Relaxed structures from a DFT study of Au on Ga's site at the perfect screw dislocation in GaAs (F-43m)

They can include metastable forms and reference structures, such as a clean host or a free molecule. Learned potentials proposed many of the starting structures, and made any amorphous part.

The defect in the dipole's cell (As288AuGa287, charge -2), relaxed in r2SCAN:
576
Lattice="21.2493 -19.6576 2.0034 20.655 19.6576 -2.0062 0 0 16.0337" pbc="T T T"
Ga 30.109 10.237 -0.98
As 27.773 9.485 -0.777
Ga 13.843 6.895 -0.676
As 13.846 9.347 -0.744
As 25.474 6.176 -0.577
Ga 16.16 10.182 -0.593
Ga 23.131 10.258 -0.575
As 16.155 12.635 -0.553
Ga 25.431 13.561 -0.599
As 18.517 6.121 -0.506
Ga 20.831 6.96 -0.492
As 20.817 9.417 -0.532
As 23.118 12.716 -0.51
Ga 18.462 13.477 -0.469
Ga 18.548 3.668 -0.364
As 18.437 15.93 -0.319
Ga 20.734 16.784 -0.293
Ga 33.743 0.31 -0.024
Ga 40.711 0.398 0.029
As 20.657 19.234 -0.029
Ga 5.786 0.486 0.112
As 25.713 -3.644 0.388
Ga 14.121 -2.952 0.378
As 5.687 2.926 0.384
Ga 35.981 3.615 0.433
Ga 28.035 -2.782 0.486
Ga 29.972 0.647 0.504
As 33.69 2.755 0.609
Ga 8.003 3.701 0.618
As 11.852 -3.878 0.69
As 8.011 6.166 0.731
As 30.409 -6.933 0.839
Ga 11.811 -6.293 0.77
Ga 31.298 6.959 0.897
As 10.339 9.404 0.982
As 31.295 9.421 0.975
As 9.46 -6.964 1.115
Ga 10.332 6.946 1.061
Ga 32.715 -6.117 1.223
Ga 28.943 3.896 1.217
As 28.934 6.31 1.18
Ga 12.672 10.176 1.216
As 32.683 -3.646 1.332
As 12.729 2.786 1.329
Ga 26.618 10.284 1.28
As 15.023 6.088 1.373
Ga 24.314 6.993 1.436
As 17.33 9.376 1.427
As 24.301 9.452 1.413
As 26.616 12.747 1.358
Ga 14.984 13.453 1.441
Ga 7.04 -2.765 1.525
Ga 15.035 3.632 1.518
As 21.998 6.152 1.519
Ga 17.339 6.921 1.475
Ga 19.643 10.215 1.474
As 19.63 12.67 1.527
Ga 21.937 13.513 1.52
As 4.74 -3.637 1.582
Ga 35.015 -2.919 1.608
As 26.678 2.9 1.57
As 10.71 -0.565 1.658
As 19.715 2.85 1.677
Ga 22.023 3.694 1.659
As 21.901 15.967 1.68
Ga 12.945 0.371 1.915
Ga 26.595 0.415 1.912
As 17.498 -0.452 2.019
As 34.906 -0.48 1.983
As 24.312 -0.398 1.972
Ga 2.277 0.44 2.004
Ga 19.793 0.401 1.962
Ga 37.212 0.37 2.038
As 6.957 -0.33 2.094
As 20.001 -16.807 2.295
Ga 22.302 -15.954 2.308
As 22.191 -3.694 2.283
Ga 17.57 -2.903 2.27
Ga 24.496 -2.838 2.32
As 22.282 -13.499 2.444
As 19.919 -6.988 2.439
Ga 22.229 -6.146 2.441
As 15.268 -3.748 2.4
As 37.166 2.816 2.394
Ga 4.531 3.733 2.406
Ga 17.625 -12.741 2.491
Ga 24.593 -12.659 2.515
As 17.62 -10.282 2.541
As 24.594 -10.203 2.545
Ga 19.931 -9.444 2.489
Ga 15.279 -6.202 2.536
As 15.316 -13.574 2.591
As 26.916 -6.901 2.606
As 29.285 -3.61 2.624
Ga 10.61 -2.911 2.611
Ga 26.909 -9.352 2.677
As 9.176 3.015 2.72
Ga 32.534 3.669 2.716
Ga 12.968 -9.47 2.757
As 12.969 -7.02 2.77
Ga 29.251 -6.071 2.784
As 32.503 6.135 2.832
Au 29.851 0.71 3.041
Ga 30.115 10.249 3.034
Ga 9.075 0.611 3.066
As 30.188 3.128 3.116
As 11.526 6.108 3.135
As 33.925 -7.037 3.21
Ga 8.289 -6.097 3.184
Ga 11.525 3.644 3.228
Ga 13.848 6.912 3.336
Ga 27.785 7.021 3.256
As 13.84 9.367 3.268
As 27.783 9.477 3.26
As 8.314 -3.625 3.36
Ga 31.582 -2.816 3.409
As 25.473 6.185 3.435
Ga 16.158 10.187 3.415
Ga 23.127 10.25 3.436
Ga 25.427 13.551 3.404
As 18.509 6.111 3.503
Ga 20.824 6.953 3.515
As 20.812 9.41 3.477
As 16.152 12.64 3.455
As 23.115 12.708 3.498
Ga 18.46 13.481 3.541
As 36.222 -3.755 3.586
Ga 3.543 -2.831 3.647
As 16.22 2.811 3.584
Ga 18.535 3.654 3.647
Ga 25.503 3.724 3.551
Ga 38.518 -2.906 3.706
As 23.19 2.885 3.682
As 18.433 15.935 3.692
Ga 20.73 16.789 3.721
As 27.794 -0.459 3.892
As 38.466 -0.455 3.968
As 3.386 -0.392 3.99
As 20.945 -0.424 3.993
Ga 16.263 0.372 3.964
Ga 23.224 0.432 3.962
Ga 40.75 0.4 4.012
As 20.646 19.238 4
As 13.934 -0.48 4.067
Ga 33.839 0.313 4.119
Ga 5.652 0.442 4.074
As 23.478 -16.77 4.288
Ga 18.817 -16.004 4.333
As 18.733 -3.725 4.29
Ga 21.034 -2.873 4.258
Ga 18.761 -6.177 4.438
As 25.652 -3.691 4.391
Ga 14.077 -2.924 4.386
As 5.708 2.909 4.394
As 18.797 -13.546 4.475
As 25.761 -13.472 4.526
Ga 21.106 -12.704 4.458
As 21.096 -10.25 4.497
Ga 23.409 -9.414 4.532
As 16.454 -7.013 4.527
As 23.391 -6.964 4.472
Ga 27.949 -2.838 4.455
As 31.583 -0.512 4.451
Ga 35.971 3.622 4.463
Ga 14.159 -12.738 4.64
Ga 16.463 -9.466 4.564
Ga 25.704 -6.131 4.565
As 33.676 2.767 4.637
Ga 28.075 -12.65 4.697
As 14.155 -10.29 4.712
As 28.078 -10.2 4.704
As 11.743 -3.659 4.677
Ga 7.996 3.836 4.678
Ga 11.759 -6.144 4.772
As 7.988 6.256 4.756
Ga 30.407 -9.418 4.935
As 30.418 -6.969 4.851
Ga 31.29 6.934 4.896
As 10.343 9.409 4.995
As 31.289 9.4 4.981
As 9.451 -6.942 5.133
Ga 10.336 6.957 5.069
Ga 32.772 -6.296 5.21
As 28.966 6.155 5.204
As 32.815 -3.888 5.286
Ga 28.994 3.669 5.254
Ga 12.676 10.169 5.254
Ga 26.606 10.293 5.29
As 12.721 2.737 5.368
As 15.016 6.073 5.383
Ga 24.306 6.987 5.447
As 17.327 9.372 5.434
As 24.295 9.447 5.424
As 26.599 12.745 5.372
Ga 7.059 -2.807 5.501
As 26.668 2.889 5.55
Ga 15.032 3.609 5.537
As 21.992 6.153 5.528
Ga 17.333 6.914 5.484
Ga 19.642 10.214 5.482
As 19.633 12.671 5.534
Ga 14.988 13.44 5.461
Ga 21.943 13.518 5.528
As 4.745 -3.652 5.583
Ga 35.076 -2.957 5.615
Ga 9.038 0.559 5.672
As 19.713 2.849 5.684
Ga 22.022 3.696 5.664
As 21.912 15.974 5.685
Ga 26.701 0.43 5.836
Ga 19.774 0.399 5.945
As 17.491 -0.461 5.969
As 35.149 -0.511 5.973
As 6.83 -0.386 6.026
As 24.392 -0.392 5.992
Ga 37.381 0.37 6.037
Ga 12.849 0.331 6.131
Ga 2.28 0.439 6.052
As 20.007 -16.809 6.3
Ga 22.305 -15.961 6.313
As 22.195 -3.69 6.301
Ga 17.558 -2.909 6.267
Ga 24.5 -2.834 6.337
As 15.258 -3.759 6.383
As 37.194 2.809 6.396
Ga 4.528 3.731 6.389
As 22.285 -13.506 6.451
Ga 17.624 -12.739 6.506
Ga 24.595 -12.665 6.526
Ga 19.932 -9.442 6.503
As 19.92 -6.986 6.454
Ga 15.275 -6.213 6.533
Ga 22.232 -6.144 6.455
As 15.315 -13.571 6.611
As 17.621 -10.28 6.557
As 24.587 -10.213 6.553
As 26.899 -6.939 6.607
As 29.224 -3.679 6.592
Ga 12.96 -9.48 6.733
Ga 26.907 -9.389 6.682
As 12.957 -7.024 6.72
As 9.17 2.872 6.653
Ga 29.226 -6.123 6.786
Ga 10.608 -3.012 6.824
Ga 32.44 3.613 6.76
As 32.46 6.09 6.843
As 31.697 -0.648 6.989
Ga 30.108 10.231 7.039
As 10.694 -0.587 7.081
As 11.51 6.104 7.141
Ga 8.268 -6.105 7.206
Ga 31.577 -3.064 7.187
Ga 11.48 3.643 7.205
Ga 27.782 7.009 7.221
As 27.778 9.462 7.248
As 33.929 -7.048 7.269
As 30.123 2.849 7.261
Ga 13.843 6.891 7.346
As 13.845 9.342 7.284
As 8.27 -3.647 7.401
As 25.475 6.166 7.436
Ga 16.16 10.177 7.427
Ga 23.129 10.258 7.444
Ga 25.429 13.561 7.421
As 18.515 6.122 7.513
Ga 20.829 6.961 7.525
As 20.814 9.418 7.487
As 16.156 12.63 7.47
As 23.116 12.716 7.51
As 36.231 -3.769 7.618
As 16.244 2.817 7.602
Ga 25.512 3.702 7.567
Ga 18.463 13.475 7.551
Ga 38.521 -2.912 7.727
Ga 3.558 -2.823 7.651
As 23.189 2.88 7.683
Ga 18.546 3.669 7.656
As 18.44 15.927 7.704
Ga 20.735 16.784 7.728
As 27.767 -0.416 7.932
Ga 33.822 0.288 7.921
Ga 23.212 0.427 7.947
As 38.468 -0.465 8.029
As 3.485 -0.38 8.008
As 20.916 -0.424 7.994
Ga 16.425 0.381 7.971
Ga 40.739 0.399 8.048
As 20.66 19.233 7.999
As 14.183 -0.503 8.056
Ga 5.787 0.486 8.131
As 23.473 -16.768 8.302
Ga 18.832 -15.994 8.342
As 18.716 -3.723 8.298
Ga 21.019 -2.873 8.266
Ga 29.979 0.54 8.264
Ga 18.747 -6.179 8.447
As 25.691 -3.664 8.396
Ga 14.12 -2.953 8.397
As 5.688 2.925 8.402
As 18.808 -13.539 8.483
As 25.763 -13.473 8.539
Ga 21.115 -12.698 8.464
As 21.106 -10.244 8.505
Ga 23.418 -9.404 8.542
As 16.435 -7.017 8.538
As 23.407 -6.952 8.482
Ga 28.012 -2.826 8.485
Ga 35.968 3.594 8.455
Ga 16.442 -9.476 8.574
Ga 25.724 -6.113 8.569
As 33.666 2.72 8.621
Ga 8.003 3.701 8.637
Ga 14.125 -12.756 8.653
Ga 28.071 -12.631 8.743
As 14.122 -10.288 8.72
As 28.077 -10.187 8.732
As 11.851 -3.88 8.709
Ga 11.809 -6.296 8.789
As 8.011 6.165 8.751
As 30.41 -6.961 8.861
Ga 31.291 6.943 8.911
Ga 30.412 -9.414 8.95
As 10.339 9.403 9.007
As 31.291 9.407 8.992
As 9.458 -6.968 9.133
Ga 10.332 6.946 9.083
Ga 32.732 -6.191 9.22
As 28.945 6.239 9.203
Ga 12.67 10.181 9.244
As 32.728 -3.739 9.293
As 12.728 2.787 9.347
Ga 28.973 3.808 9.259
Ga 26.619 10.278 9.295
As 15.021 6.091 9.396
Ga 24.315 6.986 9.45
As 17.328 9.377 9.448
As 24.301 9.447 9.428
As 26.616 12.742 9.374
Ga 7.038 -2.765 9.544
Ga 15.034 3.634 9.539
As 21.998 6.151 9.535
Ga 17.337 6.922 9.494
Ga 19.641 10.216 9.493
As 19.627 12.671 9.549
Ga 14.98 13.453 9.461
Ga 21.935 13.514 9.54
As 4.738 -3.636 9.602
Ga 35.038 -2.938 9.609
As 26.677 2.89 9.57
As 10.709 -0.565 9.675
As 19.718 2.849 9.694
Ga 22.028 3.693 9.673
As 21.899 15.967 9.702
Ga 12.942 0.372 9.933
Ga 26.63 0.416 9.905
As 17.497 -0.454 10.042
As 34.925 -0.5 9.963
As 24.346 -0.399 9.992
Ga 2.279 0.441 10.027
Ga 19.791 0.401 9.989
Ga 37.228 0.357 10.034
As 6.956 -0.33 10.114
As 20.007 -16.808 10.314
Ga 22.306 -15.952 10.327
As 22.197 -3.692 10.302
Ga 17.568 -2.905 10.291
Ga 24.505 -2.838 10.34
As 15.266 -3.752 10.419
As 37.164 2.804 10.41
Ga 4.533 3.736 10.424
As 22.283 -13.498 10.462
Ga 17.618 -12.749 10.51
Ga 24.594 -12.659 10.534
Ga 19.929 -9.446 10.508
As 19.92 -6.989 10.457
Ga 22.232 -6.144 10.46
As 15.306 -13.591 10.608
As 17.617 -10.288 10.56
As 24.593 -10.203 10.562
As 26.911 -6.906 10.619
Ga 15.276 -6.207 10.555
As 29.271 -3.63 10.608
Ga 10.609 -2.911 10.628
Ga 26.906 -9.356 10.695
As 9.176 3.016 10.738
Ga 12.963 -9.481 10.775
As 12.966 -7.028 10.789
Ga 29.242 -6.085 10.796
Ga 30.096 0.581 10.791
Ga 32.476 3.626 10.758
As 32.477 6.098 10.847
Ga 30.114 10.244 11.048
Ga 9.074 0.611 11.084
As 33.918 -7.03 11.247
Ga 8.288 -6.099 11.201
As 30.134 2.987 11.221
Ga 11.525 3.645 11.247
As 11.526 6.111 11.155
Ga 31.589 -2.862 11.277
Ga 27.791 7.003 11.264
As 13.836 9.379 11.296
As 27.785 9.463 11.27
As 8.313 -3.627 11.377
As 25.476 6.178 11.448
Ga 13.846 6.921 11.358
Ga 16.156 10.193 11.436
Ga 25.425 13.554 11.417
As 18.509 6.111 11.52
Ga 20.824 6.953 11.53
As 20.812 9.41 11.493
Ga 23.127 10.248 11.45
As 16.144 12.646 11.478
As 23.115 12.706 11.513
As 36.212 -3.755 11.611
As 16.221 2.81 11.601
Ga 25.508 3.718 11.562
Ga 18.454 13.485 11.561
Ga 38.509 -2.908 11.725
Ga 3.54 -2.829 11.666
As 23.195 2.883 11.696
Ga 18.536 3.655 11.663
As 18.421 15.939 11.715
Ga 20.72 16.79 11.74
As 27.95 -0.313 11.878
As 38.444 -0.458 11.992
As 3.385 -0.39 12.012
As 20.965 -0.424 12.011
Ga 16.258 0.371 11.982
Ga 23.252 0.432 11.983
Ga 40.733 0.398 12.033
As 20.633 19.239 12.021
As 13.93 -0.482 12.084
Ga 33.812 0.308 12.078
Ga 5.651 0.444 12.094
As 31.6 -0.622 12.225
As 23.48 -16.768 12.306
Ga 18.814 -16.004 12.35
As 18.738 -3.727 12.308
Ga 21.041 -2.873 12.278
As 25.711 -3.629 12.402
Ga 14.075 -2.926 12.404
As 5.71 2.912 12.412
As 18.798 -13.545 12.492
As 25.764 -13.468 12.544
Ga 21.109 -12.697 12.475
As 21.105 -10.24 12.514
Ga 23.42 -9.394 12.55
As 16.452 -7.022 12.544
As 23.416 -6.937 12.489
Ga 18.761 -6.18 12.456
Ga 28.025 -2.743 12.455
Ga 35.958 3.611 12.479
Ga 16.454 -9.478 12.581
Ga 25.735 -6.085 12.579
Ga 14.142 -12.768 12.659
Ga 28.077 -12.643 12.716
As 14.145 -10.312 12.728
As 28.081 -10.192 12.722
As 11.742 -3.661 12.694
As 33.662 2.753 12.66
Ga 7.998 3.84 12.696
Ga 11.757 -6.147 12.788
As 7.99 6.261 12.773
As 30.416 -6.947 12.87
Ga 31.287 6.933 12.917
Ga 30.407 -9.399 12.954
As 10.342 9.423 13.011
As 31.289 9.399 12.996
As 9.45 -6.947 13.148
Ga 10.337 6.967 13.086
Ga 32.76 -6.229 13.236
As 28.963 6.162 13.226
As 32.764 -3.812 13.3
Ga 28.976 3.687 13.324
Ga 12.666 10.206 13.274
Ga 26.604 10.297 13.295
As 12.722 2.737 13.385
As 15.018 6.073 13.398
As 24.297 9.445 13.437
As 26.599 12.748 13.381
Ga 7.058 -2.806 13.516
As 21.992 6.153 13.542
Ga 17.334 6.916 13.5
Ga 24.308 6.984 13.462
As 17.328 9.374 13.45
Ga 19.643 10.215 13.498
As 19.632 12.672 13.55
Ga 14.976 13.459 13.481
Ga 21.943 13.518 13.543
As 4.745 -3.651 13.599
Ga 35.042 -2.936 13.627
As 26.654 2.919 13.588
Ga 15.033 3.609 13.553
Ga 9.039 0.56 13.69
As 19.716 2.849 13.697
Ga 22.025 3.698 13.677
As 21.911 15.974 13.7
Ga 26.78 0.474 13.874
As 17.493 -0.462 13.981
As 35.059 -0.495 14.005
As 6.831 -0.386 14.043
As 24.454 -0.375 14.001
Ga 19.777 0.398 13.955
Ga 12.848 0.331 14.147
Ga 2.27 0.441 14.071
Ga 37.313 0.358 14.053
As 20.004 -16.81 14.316
Ga 22.304 -15.959 14.328
As 22.218 -3.678 14.316
Ga 17.559 -2.909 14.282
As 15.259 -3.76 14.398
Ga 24.53 -2.818 14.354
As 37.187 2.805 14.409
Ga 4.527 3.734 14.405
As 22.287 -13.502 14.467
Ga 17.621 -12.741 14.521
Ga 24.598 -12.656 14.542
Ga 19.934 -9.438 14.519
As 19.929 -6.981 14.47
Ga 15.274 -6.214 14.548
Ga 22.243 -6.133 14.471
As 15.31 -13.579 14.629
As 17.622 -10.28 14.573
As 24.594 -10.201 14.569
As 26.911 -6.911 14.624
As 29.245 -3.612 14.611
Ga 12.959 -9.483 14.748
Ga 26.913 -9.367 14.696
As 12.958 -7.026 14.734
As 9.171 2.874 14.669
Ga 29.233 -6.067 14.798
Ga 10.608 -3.011 14.84
Ga 32.427 3.624 14.797
As 32.464 6.101 14.863
As 10.694 -0.586 15.098
Ga 8.268 -6.105 15.22
Ga 31.574 -2.889 15.225
As 31.588 -0.458 15.16
Ga 11.481 3.645 15.22
As 11.511 6.106 15.155
Ga 27.773 7.041 15.228
As 33.907 -7.001 15.298
As 30.112 2.884 15.316
As 8.271 -3.647 15.416
As 36.202 -3.75 15.637
As 16.246 2.815 15.615
Ga 25.501 3.713 15.611
Ga 38.498 -2.905 15.748
Ga 3.557 -2.823 15.665
As 23.183 2.886 15.702
Ga 23.223 0.432 15.947
As 38.43 -0.458 16.047
As 3.484 -0.379 16.022
As 20.924 -0.421 15.997
As 27.799 -0.363 16.004
Ga 16.427 0.38 15.982
As 14.185 -0.502 16.07
As 23.471 -16.766 16.318
As 18.721 -3.72 16.31
Ga 21.025 -2.869 16.277
Ga 18.825 -15.996 16.356
As 18.807 -13.54 16.498
Ga 21.114 -12.697 16.479
As 21.109 -10.241 16.521
As 23.416 -6.943 16.499
Ga 18.75 -6.175 16.461
As 25.765 -13.469 16.554
Ga 16.444 -9.471 16.589
Ga 23.422 -9.397 16.559
As 16.438 -7.013 16.552
Ga 25.733 -6.096 16.59
Ga 14.128 -12.749 16.67
As 14.125 -10.282 16.736
As 28.08 -10.175 16.746
Ga 28.073 -12.623 16.758
Ga 30.413 -9.392 16.964
